DFT (PBEsol) gives polar orthorhombic (Pca21) Hf0.5Zr0.5O2 with Ta on 3.12% of the cation sites and N on 1.56% of the anion sites (stress-free, one SQS (Zr16Hf15TaO63N), homogeneous switching, polar layers become spacers and spacers become polar) (remark: not checked against measurements) an energy of the reversed state relative to the start, with the dopants left in place of 6.9 meV per formula unit and a spontaneous polarization (half the charge switched along c) of 54.8 μC/cm².
HSE06 (partly with r2SCAN force constants) + T-matrix and Boltzmann transport gives Sb on Al's site in zinc-blende AlAs in F-43m (neutral, 1e20 defects/cm³) (remark: the same calculation in r2SCAN missed its lab check; from a small supercell, whose images affect the defect strongly; the force constants are rough) a mean phonon-defect scattering rate from the force-constant change alone (0.5 THz) of 0.35 ns⁻¹, a mean phonon-defect scattering rate from the force-constant change alone (1 THz) of 11 ns⁻¹, a mean phonon-defect scattering rate from the force-constant change alone (1.5 THz) of 410 ns⁻¹, a mean phonon-defect scattering rate from the force-constant change alone (2 THz) of 98 ns⁻¹, a mean phonon-defect scattering rate from the force-constant change alone (3 THz) of 70 ns⁻¹ and a mean phonon-defect scattering rate from the force-constant change alone (4 THz) of 57 ns⁻¹.
r2SCAN meta-GGA predicts that an O atom (bonded to 1 In, 2 Ga and 1 Zn; 3.41 Å from the defect) at interstitial H (charge +1; as a hydroxyl; nearest metals Zn at 2.5 Å, In at 2.6 Å, Zn at 2.6 Å, Ga at 2.7 Å and Zn at 2.9 Å) in amorphous InGaZnO4 of low density (5.53 g/cm³) (remark: not checked against measurements; a learned potential made the glass; the structure isn't a minimum in HSE06; includes a lasting rearrangement of the glass; without the cell's charged background, about 0.2 eV higher per unit of positive charge; with the core hole its sign may differ) has an initial-state O 1s binding-energy shift (relative to its element's mean in the defect-free film) of 0.27 eV and an initial-state O 1s binding-energy shift (relative to the same atom without the defect) of 0.27 eV.
r2SCAN+rVV10 predicts that the reaction O-H* + HfCl4 → O-HfCl3* + HCl at a full inhibitor layer of butylphosphonic acid (bound by BuPO3H2 + OH* → PC4H10O3* + H2O; 3.4 per nm²), less one molecule per cell, on amorphous MoO3 with 4.1 OH per nm² (a model of molybdenum's native oxide) (1.46 nm² cell) (remark: not checked against measurements; a structure isn't fully relaxed; one patch of a glass that a learned potential made; the reference layer relaxed to a lower form) has a reaction energy (from the separated reactants to the separated products) of -1.19 eV.
r2SCAN+rVV10//rev-vdW-DF2 predicts that cyclo[CCH(O)CH2CH2CCHCH2CH2] adsorbed on Ir(111) (remark: the same calculation in rev-vdW-DF2 missed its lab check) has a formation energy (against H2O(g), CH4(g) and H2(g)) of 7.36 eV.
PBE0-D3(BJ)/SMD//B3LYP-D4 with 12 explicit outer waters predicts that the dissociation of [MoO3F(H2O)2]⁻ into [MoO3F(OH)(H2O)]²⁻ and H⁺ in water (remark: the same calculation in ωB97M-V/SMD missed its lab check; the method's mean absolute error on like measurements is 2.2 log units) has a pKa at 25 °C of 7.6.
r2SCAN with HSE06 band edges predicts that N on the O site (N_O) in tetragonal perovskite lead titanate (Wyckoff position 2c, coordinated by 2 Ti at an average distance of 1.97 Å) (remark: a further charge may be stable; this method missed its lab check) has a highest stable charge of 3 e and a lowest stable charge of -1 e.
rev-vdW-DF2//r2SCAN+rVV10 predicts that the reaction ZrI* + F* + HI(g) → ZrI2* + HF(g) at a top Zr atom (originally bonded to already come out onto the surface, 6.4 Å from its site, and has 6 F) on F-terminated m-ZrO2(-111) (18.0 F nm⁻²) (with surface reconstruction, 1.33 nm² surface cell) (remark: not checked against measurements; a state may be metastable; the surface has many rebuilt forms, and lower ones may exist; the surface is metastable, as it has a lower form) has a reaction energy of the ligand's uptake of 0.40 eV.
r2SCAN+rVV10 gives WCl5 adsorbed on single-layer MoS2 without a substrate (non-dissociative adsorption, θ = 0.72 nm⁻²) a deformation energy of the surface of 0.00 eV, a deformation energy of the adsorbate of 0.00 eV, an interaction energy of the deformed adsorbate and surface of -0.47 eV, a nonlocal dispersion term of the adsorption energy of -0.36 eV, a zero-point energy change on adsorption of 0.01 eV and a highest harmonic wavenumber of the adsorbate of 420 cm-1.
PBEsol on rescaled r2SCAN geometries (VASP) predicts that Ca replacing Ga at the coherent twin interface with (111) twin plane in gallium phosphide in F-43m, no. 216 (rotation-type twin, net charge -1, vs. the equivalent bulk site on whichever side of the polar fault is lower in energy) (remark: not checked against measurements; uncertain by about 0.005 eV from the potential step across the fault) has a site energy (1.2 Å from the fault's middle towards the anion face, in hexagonal stacking) of -0.052 eV and a site energy (2.0 Å from the fault's middle towards the cation face, in cubic stacking) of -0.104 eV.
r2SCAN meta-GGA predicts that monoclinic (P21/c) Hf0.5Zr0.5O2 with La on 3.12% and Al on 3.12% of cation sites and compensating vacancies on 1.56% of O sites (zero external stress, random alloy modelled by one Hf15Zr15LaAlO63 SQS) (remark: not checked against measurements) has a shortest edge of the pseudocubic cell of 5.138 Å, a middle edge of the pseudocubic cell of 5.189 Å and a longest edge of the pseudocubic cell of 5.327 Å.
rev-vdW-DF2 predicts that cyclo-[C(C(C)(CH2))CH(O)CHC(C)CHCH] on Ru(0001) has a net Bader charge on the adsorbate of -1.78 e, a work function change on adsorption (one adsorbate per 1.59 nm²) of -0.52 eV and a highest harmonic wavenumber of the adsorbate of 3083 cm-1.
ωB97M-V//r2SCAN+rVV10 predicts that MeOH adsorbed on Si(111), with one H on each top Si atom (non-dissociative adsorption, θ = 0.87 nm⁻²) (remark: not checked against measurements) has an adsorption energy (negative if bound) of -0.21 eV.
transition-state theory on r2SCAN+rVV10 gives the reaction [C4H10Si]H* + MoCl5 → [C4H10Si]MoCl4* + HCl at a full inhibitor layer of butylsilane (bound by SiH3(nBu) + H* → SiC4H11* + H2; 2.7 per nm²), less one molecule per cell, on amorphous Al2O3 film surface with an areal OH density of 7.2/nm² (1.11 nm² supercell, gas pressure 10 Pa) (remark: not checked against measurements; one patch of a glass that a learned potential made; the slab has a lower form; with estimated vibrations) a log10 of the net rate per site in s⁻¹, ignoring competing reactions (250 °C) of 0.7, a log10 of the net rate per site in s⁻¹, ignoring competing reactions (400 °C) of 0.4 and a log10 of the net rate per site in s⁻¹, ignoring competing reactions (550 °C) of 0.3.
ωB97M-V//ωB97X-D3(BJ) gives the gas-phase dissociative ionization e⁻ + InMe2(OiPr) → InMe2⁺ + OiPr + 2 e⁻ (remark: not checked against measurements) a thermochemical threshold energy at 0 K of 9.27 eV.
HSE06 on r2SCAN+rVV10 geometries gives a substrate-free HfO2 film with a thickness of 6 cation layers, cut parallel to the (001) plane of the polar Pca21 crystal (polar axis c, with 2 × (OH⁻ added on the positive face and H⁺ added on the negative face) per 26 Å² cell, faces named by its polarization as cut) (remark: not checked against measurements; the film left that phase as it relaxed, and what it became depends on the search; sensitive to the arrangement of H) a vacuum level at the polarization's positive face minus that at its negative face of 0.00 eV.
transition-state theory on ωB97M-V//r2SCAN+rVV10 gives the reaction O-H* + SiMe3Cl → O-SiMe2Cl* + CH4 (first ligand exchange) on hydroxylated (101) surface of α-cristobalite SiO2, 4.9 OH nm⁻², all single silanols (1.63 nm² surface cell) (remark: r2SCAN+rVV10 missed its lab check on barriers; a lower path may exist; other bonds change too) a log10 of the rate of crossing the barrier in s⁻¹ (from the gas at 1 Torr, per free site, 100 °C) of -18.9, a log10 of the rate of crossing the barrier in s⁻¹ (from the gas at 1 Torr, per free site, 200 °C) of -14.8, a log10 of the rate of crossing the barrier in s⁻¹ (from the gas at 1 Torr, per free site, 300 °C) of -12.1, a log10 of the rate of crossing the barrier in s⁻¹ (from the gas at 1 Torr, per free site, 400 °C) of -10.2, a log10 of the rate constant of crossing the barrier in s⁻¹ (from the adsorbed state, 100 °C) of -13.8 and a log10 of the rate constant of crossing the barrier in s⁻¹ (from the adsorbed state, 200 °C) of -8.4.
r2SCAN meta-GGA predicts that the (0001) twin in WC-type TaN (remark: not checked against measurements; may not be converged) has a work of separation of 7.90 J/m².
r2SCAN-D4//ωB97X-D3(BJ) predicts that gaseous FeH(CO)2 (name: dicarbonylhydridoiron) (remark: not checked against measurements) has an anion vertical detachment energy of 2.44 eV.
HSE06 on r2SCAN+rVV10 geometries gives charge-compensated Al/Si co-doped polar orthorhombic Hf0.5Zr0.5O2 (Pca2_1) with Al on 6.25% and Si on 3.12% of cation sites and vacancies on 1.56% of O sites (cell relaxed to zero stress, single Zr15Hf14Al2SiO63 SQS, all units switched together through Pbcm, oxygen penetrating the cation planes) (remark: the polar phase is strongly distorted) a calculated band gap (at the transition state) of 5.1 eV.
ωB97M-V//ωB97X-D3(BJ) predicts that the gas-phase reaction Si(OCH3)3(CH2CH2CH3) + SiH(OSiH3)3 → Si(OCH3)2(CH2CH2CH3)(Si(OSiH3)3) + CH3OH (second reactant: a molecular model of a hydride; surface modeled: silica) has a Eckart tunneling factor at the highest transition state (100 °C) of 1.3, a Eckart tunneling factor at the highest transition state (200 °C) of 1.2, a Eckart tunneling factor at the highest transition state (300 °C) of 1.1 and a Eckart tunneling factor at the highest transition state (400 °C) of 1.1.
r2SCAN meta-GGA gives Ca-Ta co-doped h-BN-like AlN (16.7% Ca, 8.33% Ta of cation sites), constrained to be planar (zero external stress, random alloy modelled by one Al36Ca8Ta4N48 SQS) (remark: not checked against measurements) an energy relative to the wurtzite phase of 215.0 meV per formula unit.
transition-state theory with Eckart tunneling on ωB97M-V//ωB97X-D3(BJ) gives the gas-phase addition MoOF4 + HCl → Mo(OH)ClF4 (remark: not checked against measurements; may be far slower at low pressure) a log10 of the reaction probability per collision (100 °C, high-pressure limit) of -19.9, a log10 of the reaction probability per collision (200 °C, high-pressure limit) of -16.6, a log10 of the reaction probability per collision (300 °C, high-pressure limit) of -14.4 and a log10 of the reaction probability per collision (400 °C, high-pressure limit) of -12.8.
PBE0-D3(BJ) on r2SCAN+rVV10 geometries gives the reaction B-N + NH3 → B-NH2 + H-N of one molecule with one B-N bond in amorphous Si28B24N54C8H10 cell representing SiBCN with 8 at.% H (for a typical B–N bond of 1.44 Å, with 2 N and 1 C neighbors on the attacked B and 2 B and 1 Si on the leaving N, whose other bonds make angles of 98° and 129° with this bond) (remark: the glass is a bond-switching model; this glass's gap and easiest reactions may be those of defects; the attacked bond doesn't fully break) a calculated gap of the cell at Γ (at the transition state) of 4.50 eV and a calculated gap of the cell at Γ (in the product) of 4.42 eV.
ωB97M-V/SMD//B3LYP-D4 with 12 explicit outer waters plus a DLPNO-CCSD(T) correction found without them gives the reaction [MoOF5]⁻ + H2O ⇌ [MoOF5(OH)]²⁻ + H⁺ in aqueous solution (remark: the same calculation in ωB97M-V/SMD missed its lab check; the method's mean absolute error on like measurements is 1.9 log units) a pKa at 25 °C of 9.5.
rev-vdW-DF2 predicts that SiH3N(CH3)2 adsorbed on the Co/Si-terminated CoSi(100) surface (remark: some starts fell apart, so it may be short-lived) has a zero-point energy change on adsorption of 0.03 eV, a net Bader charge on the adsorbate of -0.16 e, a work function change on adsorption (one adsorbate per 1.17 nm²) of -0.69 eV and a highest harmonic wavenumber of the adsorbate of 3016 cm-1.
PBEsol on rescaled r2SCAN geometries (VASP) gives Al_Ga at the (110) APB in gallium arsenide in F-43m, no. 216 (after shear displacement parallel to the boundary plane, starting from the ideal structure, defect charge q = 0) (remark: not checked against measurements) a segregation energy (on the site nearest the fault plane, negative if bound) of 0.235 eV and a segregation energy (on the lowest site near the fault, negative if bound) of 0.003 eV.
r2SCAN on r2SCAN+rVV10 geometries gives a C atom (in CH3; bonded to 3 H, and to 3 Mo of the surface) of the adsorbed product of the step NMe2* → NMe* + CH3* (earlier: NMe2 is adsorbed alone) on clean (110) surface of molybdenum (θ = 0.89 nm⁻²) (remark: the product may have lower forms) a Bader charge of C (ground state) of -0.60 e, a Bader charge of C (with the core hole, counting its charge) of -1.30 e and an adsorbate's gain of Bader electrons with the core hole (which overstates the charge transfer) of 0.61.
r2SCAN meta-GGA predicts that an In atom (bonded to 5 O; to 6 O without the defect; 3.81 Å from the defect) at interstitial H (charge -1; as H on metal; nearest metals Zn at 1.7 Å, In at 1.9 Å, Zn at 2.7 Å, Ga at 2.9 Å and Zn at 3.4 Å) in amorphous 1:1:2 indium-gallium-zinc oxide (remark: such values missed their lab check, which had only other elements; a learned potential made the glass; usually not the lowest form at this charge; includes a lasting rearrangement of the glass) has a quadrupole coupling C_Q of ¹¹⁵In of -308 MHz and a field-gradient asymmetry η of 0.28.
r2SCAN+rVV10//rev-vdW-DF2 predicts that *CH3CH2CH3 → *CH3CHCH3 + *H on the N/Ti-terminated TiN(100) facet (remark: not checked against measurements) has a reaction energy (each species adsorbed separately) of 0.82 eV.
ωB97M-V//ωB97X-D3(BJ) gives the unimolecular decomposition of TiBr⁻ to Ti and Br⁻ in vacuum (remark: not checked against measurements; a ground state's spin is unsure) a dissociation energy at 0 K of 1.61 eV.
DFT (PBEsol) predicts that O diffusion in the Cu bulk (remark: the same calculation in r2SCAN missed its lab check) has an activation energy including any defect formation of 0.57 eV.